Simulation summary

## amorphous oxide with a metal composition of In:Ga:Zn = 5:1:3, metal with a share of the trapped electrons at interstitial H (charge -1; with two electrons trapped on metals)
r2SCAN ΔSCF results
remark: not checked against measurements; a learned potential made the glass; without the cell's charged background, about 0.2 eV higher per unit of positive charge; most sites may ionize in a larger cell; some sites aren't minima in HSE06; most sites include a lasting rearrangement of the glass; most sites are probably less stable than at charge +1
core-level In 3d binding-energy shift (relative to its element's mean in the defect-free film, mean over 21 sites where that is In): -0.36 eV
core-level In 3d binding-energy shift (relative to its element's mean in the defect-free film, lowest of 21 sites where that is In): -0.85 eV
core-level In 3d binding-energy shift (relative to its element's mean in the defect-free film, highest of 21 sites where that is In): 0.08 eV
core-level In 3d binding-energy shift (relative to its element's mean in the defect-free film, mean over the 4 sites where it's bonded to 3 O): -0.35 eV
core-level In 3d binding-energy shift (relative to its element's mean in the defect-free film, mean over the 12 sites where it's bonded to 4 O): -0.38 eV
core-level In 3d binding-energy shift (relative to its element's mean in the defect-free film, mean over the 5 sites where it's bonded to 5 O): -0.30 eV

## amorphous In-Ga-Zn oxide (In:Ga:Zn = 2:2:1), In atom (neighbours O at 2.02, 2.06, 2.15, 2.22 and 2.53 Å; nearest metal Ga at 2.98 Å; 3.55 Å from the defect) at interstitial H (charge +1; as a hydroxyl; nearest metals Ga at 2.3 Å, Ga at 2.5 Å, Zn at 2.6 Å, In at 2.7 Å and Zn at 3.2 Å)
HSE06 ΔSCF on r2SCAN geometries results
remark: not checked against measurements; a learned potential made the glass; without the cell's charged background, about 0.2 eV higher per unit of positive charge
core-level In 3d binding-energy shift (relative to its element's mean in the defect-free film): 0.73 eV

## amorphous In-Ga oxide (In:Ga = 1:2), In atom (with a share of the trapped electrons; neighbours O at 2.11, 2.14 and 2.20 Å; nearest metal Ga at 2.69 Å; 3.51 Å from the defect) at interstitial H (charge -1; as a hydroxyl; nearest metals Ga at 2.5 Å, In at 2.6 Å, Ga at 2.6 Å, In at 2.8 Å and Ga at 2.9 Å)
r2SCAN ΔSCF results
remark: not checked against measurements; a learned potential made the glass; metals trap two of the electrons, and in HSE06 such forms are almost never as stable as charge +1; includes a lasting rearrangement of the glass; without the cell's charged background, about 0.2 eV higher per unit of positive charge
core-level In 3d binding-energy shift (relative to its element's mean in the defect-free film): -0.05 eV

## amorphous In-Ga-Zn oxide (In:Ga:Zn = 1:1:4), In atom (neighbours O at 2.09, 2.12, 2.17, 2.19, 2.35 and 2.46 Å; nearest metal Zn at 2.97 Å; 3.96 Å from the defect) at interstitial H (charge +1; as a hydroxyl; nearest metals Zn at 2.4 Å, Ga at 2.5 Å, Zn at 2.7 Å, Zn at 2.7 Å and Zn at 2.7 Å)
HSE06 ΔSCF on r2SCAN geometries results
remark: not checked against measurements; a learned potential made the glass; includes a lasting rearrangement of the glass; without the cell's charged background, about 0.2 eV higher per unit of positive charge
core-level In 3d binding-energy shift (relative to its element's mean in the defect-free film): 0.16 eV

## amorphous oxide with a metal composition of In:Ga:Zn = 5:1:6, In atom (with a share of the trapped electrons; neighbours O at 2.09, 2.25 and 2.32 Å; H at 2.21 Å; nearest metal In at 2.88 Å; 1.92 Å from the defect) at an O vacancy holding one H (charge -1; as H on metal; the missing O was bonded to 3 In; nearest metals In at 1.9 Å, In at 2.2 Å, In at 2.4 Å, In at 2.5 Å and Ga at 3.6 Å)
LAK ΔSCF on r2SCAN geometries results
remark: not checked against measurements; a learned potential made the glass; it may ionize in a larger cell; metals trap two of the electrons, and in HSE06 such forms are almost never as stable as charge +1; includes a lasting rearrangement of the glass; without the cell's charged background, about 0.2 eV higher per unit of positive charge
core-level In 3d binding-energy shift (relative to its element's mean in the defect-free film): -0.11 eV

## amorphous oxide with a metal composition of In:Ga:Zn = 3:1:1, In atom (neighbours O at 2.18, 2.19, 2.21, 2.23 and 2.34 Å; H at 1.86 Å; nearest metal Zn at 3.02 Å; 1.86 Å from the defect) at interstitial H (charge -1; as H on metal; nearest metals In at 1.9 Å, In at 2.1 Å, In at 2.9 Å, In at 3.2 Å and In at 3.7 Å)
HSE06 ΔSCF on r2SCAN geometries results
remark: not checked against measurements; a learned potential made the glass; usually not the lowest form at this charge; includes a lasting rearrangement of the glass; without the cell's charged background, about 0.2 eV higher per unit of positive charge
core-level In 3d binding-energy shift (relative to its element's mean in the defect-free film): -0.05 eV

## amorphous InGaZnO4 (cooled at 270 K/ps), In atom (with a share of the trapped electrons; neighbours O at 2.10, 2.14, 2.27, 2.28 and 2.35 Å; nearest metal Ga at 3.02 Å; 2.06 Å from the defect) at an O vacancy (charge 0; the missing O was bonded to 2 In and 1 Ga; nearest metals In at 1.7 Å, In at 2.1 Å, Ga at 2.4 Å, Ga at 3.1 Å and Ga at 3.4 Å)
r2SCAN ΔSCF results
remark: not checked against measurements; a learned potential made the glass; the structure isn't a minimum in HSE06
core-level In 3d binding-energy shift (relative to its element's mean in the defect-free film): -0.21 eV

## amorphous In-Ga-Zn oxide (In:Ga:Zn = 1:3:2), In atom (neighbours O at 2.11, 2.12, 2.15 and 2.19 Å; H at 1.80 Å; nearest metal Zn at 3.00 Å; 1.8 Å from the defect) at interstitial H (charge -1; as H on metal; nearest metals In at 1.8 Å, Zn at 2.0 Å, In at 2.8 Å, Ga at 2.9 Å and Zn at 3.2 Å)
LAK ΔSCF on r2SCAN geometries results
remark: not checked against measurements; a learned potential made the glass; usually not the lowest form at this charge; without the cell's charged background, about 0.2 eV higher per unit of positive charge
core-level In 3d binding-energy shift (relative to its element's mean in the defect-free film): -0.21 eV

## amorphous In-Ga-Zn oxide (In:Ga:Zn = 2:1:1), In atom (with a share of the trapped electrons; neighbours O at 2.23, 2.23, 2.23 and 2.25 Å; nearest metal Zn at 2.68 Å; 2.15 Å from the defect) at an O vacancy holding one H (charge -1; as H on metal; the missing O was bonded to 2 In and 2 Zn; nearest metals Zn at 1.5 Å, In at 2.1 Å, In at 2.2 Å, Zn at 2.4 Å and In at 3.4 Å)
r2SCAN ΔSCF results
remark: not checked against measurements; a learned potential made the glass; it may ionize in a larger cell; metals trap two of the electrons, and in HSE06 such forms are almost never as stable as charge +1; without the cell's charged background, about 0.2 eV higher per unit of positive charge
core-level In 3d binding-energy shift (relative to its element's mean in the defect-free film): -0.51 eV

## amorphous oxide of In and Ga in the atomic ratio 3:1, In atom (neighbours O at 2.00, 2.01, 2.13, 2.14 and 2.55 Å; nearest metal Ga at 3.24 Å; 3.0 Å from the defect) at an O vacancy (charge +2; the missing O was bonded to 4 In; nearest metals In at 2.3 Å, In at 2.3 Å, In at 2.5 Å, In at 3.0 Å and In at 3.2 Å)
HSE06 ΔSCF on r2SCAN geometries results
remark: not checked against measurements; a learned potential made the glass; includes a lasting rearrangement of the glass; without the cell's charged background, about 0.2 eV higher per unit of positive charge
core-level In 3d binding-energy shift (relative to its element's mean in the defect-free film): 0.38 eV

## amorphous In2O3, In atom (neighbours O at 2.05, 2.13, 2.16, 2.17 and 2.37 Å; H at 1.93 Å; nearest metal In at 3.03 Å; 1.93 Å from the defect) at interstitial H (charge -1; as H on metal; nearest metals In at 1.9 Å, In at 2.0 Å, In at 2.9 Å, In at 3.0 Å and In at 3.2 Å)
r2SCAN ΔSCF results
remark: not checked against measurements; a learned potential made the glass; usually not the lowest form at this charge; without the cell's charged background, about 0.2 eV higher per unit of positive charge
core-level In 3d binding-energy shift (relative to its element's mean in the defect-free film): -0.51 eV

## amorphous oxide with a metal composition of In:Ga:Zn = 1:1:2, In atom (with a share of the trapped electrons; neighbours O at 2.13, 2.16, 2.22 and 2.28 Å; nearest metal In at 2.94 Å; 2.8 Å from the defect) at interstitial H (charge -1; as a hydroxyl; nearest metals Zn at 2.3 Å, In at 2.5 Å, In at 2.8 Å, Zn at 2.8 Å and Ga at 3.1 Å)
r2SCAN ΔSCF results
remark: not checked against measurements; a learned potential made the glass; it may ionize in a larger cell; metals trap two of the electrons, and in HSE06 such forms are almost never as stable as charge +1; includes a lasting rearrangement of the glass; without the cell's charged background, about 0.2 eV higher per unit of positive charge
core-level In 3d binding-energy shift (relative to its element's mean in the defect-free film): -0.73 eV

## CuAu-I ordered InGaAs2 (P-4m2, no. 115), H_i-V_As associate, In and Ga in alternate (001) planes (the real alloy is mostly random), charge 0, atom: In with 3 As at 2.67 to 2.78 Å and 1 In at 2.97 Å, 2.2 Å from the defect
PBEsol ΔSCF on r2SCAN geometries results
remark: such values missed their lab check, which had only other elements; one k-point can split like atoms by about 0.3 eV
core-level In 3d binding-energy shift (relative to the perfect crystal): -0.14 eV

## amorphous In-Ga-Zn oxide (In:Ga:Zn = 1:2:1), In atom (with a share of the trapped electrons; neighbours O at 2.11, 2.13, 2.31 and 2.50 Å; nearest metal In at 2.92 Å; 2.64 Å from the defect) at interstitial H (charge -1; as a hydroxyl; nearest metals In at 2.5 Å, In at 2.6 Å, In at 2.6 Å, Ga at 2.9 Å and In at 3.0 Å)
r2SCAN ΔSCF results
remark: not checked against measurements; a learned potential made the glass; it may ionize in a larger cell; metals trap two of the electrons, and in HSE06 such forms are almost never as stable as charge +1; includes a lasting rearrangement of the glass; without the cell's charged background, about 0.2 eV higher per unit of positive charge
core-level In 3d binding-energy shift (relative to its element's mean in the defect-free film): -0.48 eV

## amorphous oxide with a metal composition of In:Ga:Zn = 3:2:1, In atom (with a share of the trapped electrons; neighbours O at 2.10, 2.27, 2.30, 2.39 and 2.47 Å; nearest metal In at 2.89 Å; 2.82 Å from the defect) at interstitial H (charge -1; as a hydroxyl; nearest metals Ga at 2.3 Å, Zn at 2.5 Å, Ga at 2.6 Å, In at 2.8 Å and In at 2.8 Å)
r2SCAN ΔSCF results
remark: not checked against measurements; a learned potential made the glass; metals trap two of the electrons, and in HSE06 such forms are almost never as stable as charge +1; includes a lasting rearrangement of the glass; without the cell's charged background, about 0.2 eV higher per unit of positive charge
core-level In 3d binding-energy shift (relative to its element's mean in the defect-free film): -0.15 eV

## diamond cubic Si (Fd-3m), As on Si's site next to In on Si's site, charge 0, atom: In with 3 Si at 2.51 Å and 1 As at 2.62 Å, part of the defect
PBEsol ΔSCF on r2SCAN geometries results
remark: such values missed their lab check, which had only other elements; one k-point can split like atoms by about 0.3 eV
core-level In 3d binding-energy shift (relative to In on Si's site at charge -1): 0.60 eV

## amorphous oxide with a metal composition of In:Ga:Zn = 10:1:1, In atom (with a share of the trapped electrons; neighbours O at 2.07, 2.16, 2.25 and 2.55 Å; nearest metal Ga at 2.57 Å; 5.26 Å from the defect) at interstitial H (charge -1; as a hydroxyl; nearest metals In at 2.6 Å, Ga at 2.7 Å, In at 2.7 Å, In at 3.1 Å and Zn at 3.2 Å)
HSE06 ΔSCF on r2SCAN geometries results
remark: not checked against measurements; a learned potential made the glass; metals trap two of the electrons, and in HSE06 such forms are almost never as stable as charge +1; includes a lasting rearrangement of the glass; without the cell's charged background, about 0.2 eV higher per unit of positive charge
core-level In 3d binding-energy shift (relative to its element's mean in the defect-free film): -0.23 eV

## amorphous oxide with a metal composition of In:Ga:Zn = 2:1:3, In atom (with a share of the trapped electrons; neighbours O at 2.16, 2.17, 2.23, 2.28 and 2.31 Å; nearest metal Ga at 2.87 Å; 2.14 Å from the defect) at an O vacancy (charge 0; the missing O was bonded to 2 In, 1 Ga and 1 Zn; nearest metals Ga at 1.7 Å, In at 2.1 Å, In at 2.4 Å, Zn at 2.7 Å and Zn at 2.9 Å)
HSE06 ΔSCF on r2SCAN geometries results
remark: not checked against measurements; a learned potential made the glass; it may ionize in a larger cell
core-level In 3d binding-energy shift (relative to its element's mean in the defect-free film): -0.80 eV

## amorphous oxide of In and Zn in the atomic ratio 2:1, In atom (neighbours O at 2.04, 2.18, 2.24 and 2.30 Å; H at 1.81 Å; nearest metal In at 3.31 Å; 1.81 Å from the defect) at an O vacancy holding one H (charge +1; as H on metal; the missing O was bonded to 3 In; nearest metals In at 1.8 Å, In at 2.1 Å, In at 3.5 Å, In at 3.6 Å and In at 3.6 Å)
LAK ΔSCF on r2SCAN geometries results
remark: not checked against measurements; a learned potential made the glass; includes a lasting rearrangement of the glass; without the cell's charged background, about 0.2 eV higher per unit of positive charge
core-level In 3d binding-energy shift (relative to its element's mean in the defect-free film): -0.06 eV

## amorphous In-Ga-Zn oxide (In:Ga:Zn = 2:3:1), In atom (with a share of the trapped electrons; neighbours O at 2.19, 2.21, 2.22 and 2.33 Å; nearest metal In at 3.25 Å; 2.2 Å from the defect) at an O vacancy (charge 0; the missing O was bonded to 2 In and 1 Ga; nearest metals In at 2.2 Å, In at 2.3 Å, Ga at 2.9 Å, In at 3.0 Å and Zn at 3.4 Å)
LAK ΔSCF on r2SCAN geometries results
remark: not checked against measurements; a learned potential made the glass; it may ionize in a larger cell
core-level In 3d binding-energy shift (relative to its element's mean in the defect-free film): -1.16 eV

## amorphous SiO2 on amorphous InGaZnO4 (model 2), In atom (bonded to 5 O at 2.04 to 2.47 Å and 1 F at 2.19 Å; bonded to the added F; at the interface) at an O vacancy with added 2 F (charge 0; 2.0 Å into the amorphous InGaZnO4 from the interface) in a stack
PBEsol ΔSCF on HSE06 geometries results
remark: atoms' shifts narrowly missed their lab check; one small model of the interface
core-level In 3d binding-energy shift (relative to the mean line inside the amorphous InGaZnO4 without the defect): 0.31 eV
initial-state part of the In 3d shift (relative to the mean line inside the amorphous InGaZnO4 without the defect): 0.02 eV
final-state (screening) part of the In 3d shift (relative to the mean line inside the amorphous InGaZnO4 without the defect): 0.29 eV

## amorphous In-Ga-Zn oxide (In:Ga:Zn = 3:1:2), metal with a share of the trapped electrons at an O vacancy (charge 0)
HSE06 ΔSCF on r2SCAN geometries results
remark: not checked against measurements; a learned potential made the glass; some sites may ionize in a larger cell; some sites include a lasting rearrangement of the glass
core-level In 3d binding-energy shift (relative to its element's mean in the defect-free film, mean over the 7 sites where it's bonded to 5 O): -0.42 eV

## Al2O3 on InGaZnO4 (both amorphous), In atom (bonded to 4 O at 2.05 to 2.18 Å and 1 N at 2.19 Å; bonded to the added N; 1.0 Å into the amorphous InGaZnO4 from the interface) at an O vacancy with added N (charge +2; spin moment 1 μB; 2.6 Å into the amorphous InGaZnO4 from the interface) in a stack
HSE06 ΔSCF results
remark: atoms' shifts narrowly missed their lab check; one small model of the interface; the mean of any spin-split line; includes a wider rearrangement of the stack; atoms move off their sites
core-level In 3d binding-energy shift (relative to the mean line inside the amorphous InGaZnO4 without the defect): 0.58 eV

## amorphous In-Ga oxide (In:Ga = 1:1), In atom (with a share of the trapped electrons; neighbours O at 2.07, 2.21, 2.31 and 2.58 Å; nearest metal Ga at 2.70 Å; 2.06 Å from the defect) at an O vacancy holding one H (charge -1; as H on metal; the missing O was bonded to 4 In; nearest metals In at 2.1 Å, In at 2.3 Å, In at 2.3 Å, In at 2.6 Å and Ga at 3.1 Å)
r2SCAN ΔSCF results
remark: not checked against measurements; a learned potential made the glass; it may ionize in a larger cell; metals trap two of the electrons, and in HSE06 such forms are almost never as stable as charge +1; without the cell's charged background, about 0.2 eV higher per unit of positive charge
core-level In 3d binding-energy shift (relative to its element's mean in the defect-free film): -1.08 eV